Calculated properties

Within r2SCAN+rVV10, single K atom on freestanding 1H-WS<sub>2</sub> monolayer with two adjacent S column vacancies (four S atoms missing) (at the site where it adsorbs) (remark: this method missed its lab check) is found to have a distance from the sheet's mid-plane of 3.33 Å.